First-principles data

zinc-blende GeSi (F-43m, #216), C_Ge, ordered host, defect in charge state 0
functional: HSE06
d(C–Si) for the 4 closest Si atoms: 2.03 Å
k_stretch(C–Si) for the 4 nearest Si atoms: 5.0 eV/Å²